Within GGA-PBEsol, GaAuSc2Ge2 (space group Pmm2) is found to have a ΔE_f of -0.61 eV/atom.